[rev-vdW-DF2] elementary step H2(ads) + I(ads) → HI(ads) + H(ads) on Al/Sc-terminated Al3Sc(111) at a precoverage of 6.0 I nm⁻², supercell area of 1.16 nm² (remark: this method missed its lab check on clean surfaces' barriers; the barrier may be too high, as the path starts above the reactants' lowest state; it binds differently on the clean surface): transition-state energy relative to that on the clean surface, both referenced to the gas phase = 0.52 eV
[r²SCAN] extra Co atom in amorphous SiOₓ with x = 1.5, charge 0 e, most stable site in each amorphous cell, cell-averaged (remark: the glass is a bond-switching model): spin moment of the whole cell (N↑ − N↓) = 1 μ_B
[RPBE-D3//r2SCAN+rVV10] acetic acid adsorbed on fluorinated hexagonal La2O3(0001), with 15.0 F per nm², associative (non-dissociative) adsorption at 0.83 nm⁻² (remark: not checked against measurements; one of several forms of this termination; the surface is metastable, as it has a lower form): ΔE_ads (negative means binding) = -0.87 eV
[PBEsol on r2SCAN+rVV10 geometries] hexagonal wurtzite Al0.67Sc0.33N(0001) slab between the Ti-terminated (111) surfaces of two TiN electrodes shorted together, 8 cation planes thick, ordered alloy with zigzag chains of the rarer cation, rock-salt TiN strained to fit the film, abrupt single-domain model, with Sc in place of all the outermost cations at its top interface, polarized away from the top interface (remark: not checked against measurements; the electrode is strained by up to 5.6%; carriers spilled into the film in r2SCAN+rVV10, so barriers and fields reflect a pinned band edge, not the interface): out-of-plane electric field E_film (negative if opposed to the polarization P) = 12.7 MV/cm
[r²SCAN] Pca2₁ ZrO2 with 6.25% Y on cation sites and 3.12% H on anion sites, cell and ions relaxed to zero stress, single Zr30Y2O62H2 SQS cell (remark: not checked against measurements): a = 5.294 Å, b = 5.084 Å, unit-cell parameter c = 5.118 Å
[HSE] H interstitial defect near the SiO2–GaN(1-100) interface, 2.9 Å from interface 2 in a-SiO2, bonded to 1 O for q = +1 and to 2 Ga for q = -1 (remark: one site in one model; its depth differs with its charge): net spin magnetic moment in charge state -1 = 0.00 μ_B, nearest-neighbor distance of the H atom, to Ga, charge state -1 = 1.772 Å, partial charge of the hydrogen atom from intrinsic atomic orbitals, charge state -1 = -0.21 e
[r²SCAN] zinc telluride (ZnTe), Sb_Zn defect, lowest-energy structure taken separately for each charge (remark: not checked against measurements): relaxation volume (charge state +2, electron reservoir at the VBM) = 31.9 Å³, trace of the relaxation volume tensor for q = +2, EF at the CBM = 64.3 Å³, strain derivative of the defect formation energy, dE_f/dε, for biaxial tension in the (001) plane, q = +2, EF at the VBM = -91 meV/%, dE_f/dε (uniaxial stress ∥ [110], tensile ε > 0, q = +2, EF = E_VBM) = -45 meV/%
[DD-r2SCAN] rutile SnO2 in P42/mnm, C on O's site, net spin 1 μB at charge +3 and 0 μB at charge +2 (remark: it has rearranged away from the named sites; the same atoms are lower as another defect; one vibration describes it poorly; from an extrapolated curve; such values missed their lab check): Huang–Rhys factor on the q = +2 potential energy surface, starting from the q = +3 structure = 78
[harmonic transition-state theory on r2SCAN+rVV10//rev-vdW-DF2] CO2* → CO* + O* on Ru(10-15) precovered with 8.9 × 10¹⁴ CO cm⁻², supercell area of 1.35 nm² (remark: the same calculation in rev-vdW-DF2 missed its lab check on clean surfaces' barriers; the layer rearranges into a higher form than its reference, and a lower one may exist; the search may have missed a lower arrangement of the layer; any barrier to entering the layer is left out): log10 of the reactive sticking probability at 300 °C, assuming no blocking by the layer = -3.9
[optB88-vdW//rev-vdW-DF2] MoO2I2 on CH3/Mo(110) at a precoverage of 7.1 CH3/nm², supercell area of 1.12 nm² (remark: the same calculation in rev-vdW-DF2 missed its lab check on clean surfaces; it may split as it lands): change in adsorption energy relative to the clean surface (positive = weaker binding) = 2.91 eV
[HSE06 on r2SCAN geometries] amorphous Ga-Zn mixed oxide with a molar Ga-to-Zn ratio of 1:5, Zn atom (bonded to 4 O at 1.93 to 2.12 Å) (the lower in coupling of 2 such), non-defective cell, melt-quench realization 5 (remark: such values missed their lab check; a learned potential made the glass): C_Q (e²qQ/h) of ⁶⁷Zn = -22.4 MHz
[ωB97M-V/C-PCM//B3LYP-D4] SnF3-NHSn(OH)3 + HF2⁻ reaction in water (Sn–N cleavage, cluster model of an oxidized Sn nitride surface), 1 M etchant, 3 more waters treated explicitly, bond from the metal to the incoming group forms first (remark: this method missed its lab check; includes the metal's uptake of water; the metal may hold too few waters; forms with a further bridge, which can be much lower, were left out): Gibbs free energy change from the separated reactants to the product complex at 25 °C = -275.3 kJ/mol